Simulation summary

| crystal | case | theory | remark | electronic adsorption energy ΔE_ads, exothermic negative [eV] |
|---|---|---|---|---|
| MoF₆ on trimethylsilylated α-cristobalite SiO₂(101) (2.4 OSiMe3 and 2.4 OH per nm²) | coverage 0.61 × 10¹⁴ cm⁻², molecular state | HSE06-D3//r2SCAN+rVV10 | not checked against measurements; one of several forms of this termination | -0.37 |